Cu interfacial diffusion along the coincidence boundary between Rh(111) and 3C-SiC(111) terminated by Si, 4:3 surface unit cells, twist angle 30°, in-plane strain in SiC of 0.7% and 0.7% by PBEsol (remark: the same calculation in r2SCAN missed its lab check; an idealized interface; may depend on the cell's width) => energy difference between the Cu interstitial or interstitialcy and the most stable state of Cu there 3.27 eV
the reaction Rh(hfac)(CO)2* → Rh(hfac)(CO)* + CO* on Rh(111) precovered with 7.6 O per nm², 1.57 nm² cell, hfac: hexafluoroacetylacetonate by rev-vdW-DF2 (remark: the layer has a lower arrangement that the search missed; the layer rearranges into a higher form than its reference, and a lower one may exist; the search may have missed a lower arrangement of the layer) => Rh-C separation at the saddle point for the dissociating bond 2.76 Å, abs(ν<sub>imag</sub>) at the TS, rigid slab 193 cm⁻¹, q<sub>Bader</sub>(ads) at the TS -0.12 e, zero-point energy correction to the forward activation energy -0.03 eV
hydroxylated α-cristobalite SiO<sub>2</sub>(101) (single silanols, 4.9 OH/nm²), C atom (in a molecule with no bond to the surface; bonded to 3 H and N) of intact adsorbed MeNH2, surface coverage 0.61 nm⁻² by r²SCAN on r²SCAN+rVV10 geometries => Bader charge on C in the ground state 0.28 e, QTAIM charge of C in the presence of the core hole, including the hole's charge -0.76 e, change in adsorbate Bader electron population from the ground state to the core-hole state (overestimates electron transfer) 0.08
CF<sub>4</sub> on a Ge(100)-(2×1) slab whose dimer atoms each carry one Cl, molecularly adsorbed at 0.78 per nm² by rev-vdW-DF2//r²SCAN+rVV10 (remark: not checked against measurements) => adsorption energy, defined as E(adsorbate/surface) − E(surface) − E(free adsorbate) -0.10 eV
4H-silicon carbide, vanadium substitutional on Si complexed with a vacant C site, 4H polytype, charge 0, spin 1/2, on the hexagonal site of C and the hexagonal site of Si, about Cs symmetry, nucleus: V with 3 C at 2.05 Å, part of the defect and with the most spin by PBEsol on HSE06 geometries (remark: not checked against measurements) => eQV_zz/h (⁵¹V) 3.22 MHz
gas-phase dissociative ionization e⁻ + GaH2(NMe2) → GaH2 + NMe2⁺ (rearranged) + 2 e⁻ by PBE0-D3(BJ)//ωB97X-D3(BJ) (remark: not checked against measurements) => thermodynamic threshold energy at 0 K 9.18 eV
aqueous cleavage of the Si-Si bond of SiH(OSiH3)(SiH3)-SiH3 (a cluster model of silicon's native oxide) by HF2⁻ with NH4⁺, 1 M pre-complexed etchant, +3 explicit H2O, associative route by ωB97M-V/C-PCM//B3LYP-D4 (remark: this method missed its lab check) => G(reactant complex) − G(separated reactants) at 25 °C 40.8 kJ mol⁻¹, first transition-state Gibbs energy referenced to infinitely separated reactants (silicon–fluorine bond formation and 2 hydrogen transfers, 25 °C) 50.2 kJ mol⁻¹, Gibbs free energy of the first intermediate (adduct) relative to the separated reactants at 25 °C 43.2 kJ mol⁻¹, G<sub>rel</sub> of the second TS (Si–Si bond rupture, 25 °C, zero at the isolated reactants) 87.9 kJ mol⁻¹, second-intermediate free energy referenced to the free reactants (bond broken, entering group bonded to the centre, 25 °C) 73.8 kJ mol⁻¹, Gibbs energy ΔG at 25 °C of the third TS referenced to the separated reactants (Si–F bond formation accompanied by 3 hydrogen transfers) 85.2 kJ mol⁻¹
zinc-blende gallium phosphide (F-43m), Pd<sub>Ga</sub> defect, charge 0, spin 3/2, about Td symmetry, nucleus: P with 1 Pd at 2.36 Å and 3 Ga at 2.36 Å, 2.36 Å from the atom with the most spin, mean of 4 alike by HSE06 (remark: the ground state is unsure; the isotropic part lacks core polarization) => smallest-magnitude principal value of the ³¹P hyperfine tensor 57.5 MHz, median-magnitude eigenvalue of A(³¹P) 57.5 MHz, ³¹P HFC A<sub>zz</sub> (principal value of largest magnitude) 150 MHz